At the transition-state theory on rev-vdW-DF2//r2SCAN+rVV10 level, the reaction Ru(EtCp)* + H2 → RuH(EtCp)* + H* (with that H on an atom that held the fragment) on amorphous MoO3 with 4.1 OH per nm² (a model of molybdenum's native oxide), carrying the product of O-H* + Ru(EtCp)(dmpd) → O-Ru(EtCp)* + Hdmpd (1.46 nm² cell, gas at 10 Pa) (remark: not checked against measurements; from a constrained structure, not a true saddle; one patch of a glass that a learned potential made; the precursor's own reaction is doubtful; with estimated vibrations) shows an Arrhenius activation energy Ea with the adsorbed state as initial state, T = 250 °C of 0.67 eV, a log10 of the forward rate constant from the adsorbed state (s⁻¹) at 250 °C of 4.4, a log10(k_−1/s⁻¹) for the reverse step at 250 °C of 7.0 and a log10 of forward reaction events per site per second at 250 °C, disregarding the reverse reaction of -2.8.
According to transition-state theory on r2SCAN+rVV10, the reaction Ru(EtCp)2 → C14H17Ru* + H* (by C-H scission; Ru(EtCp)2 = bis(ethylcyclopentadienyl)ruthenium) at a full inhibitor layer of butanethiol (bound by BuSH → C4H9S* + ½ H2; 6.1 per nm²), less one molecule per cell, on clean W(110) (1.48 nm² cell, gas at 10 Pa) (remark: not checked against measurements; an unconfirmed saddle; the reference layer relaxed to a lower form; with estimated vibrations) has an Arrhenius activation energy Ea with the adsorbed state as initial state, T = 250 °C of 1.23 eV, a log10 of the pre-exponential factor for the reaction from the adsorbed state in s⁻¹ at 250 °C of 12.6, a log10 of the forward rate constant from the adsorbed state (s⁻¹) at 250 °C of 0.8, a log10(k_−1/s⁻¹) for the reverse step at 250 °C of 8.1 and a base-10 logarithm of the reactive sticking coefficient, 250 °C of -12.9.